When orthorhombic GaTeI (Pmn21) is calculated with r2SCAN+rVV10, the formation energy is -0.49 eV/atom.